DFT results

## PbMgSSe (space group P-6m2, hexagonal)
PET-OMAD-S (machine-learned potential) results
remark: doubtful: it includes the strain energy of another functional's geometry
formation energy from the elements: -0.7 eV/atom

## zirconium oxide sulfide (ZrOS) (space group F-43m, cubic)
PBE results
formation energy from the elements: -1.8 eV/atom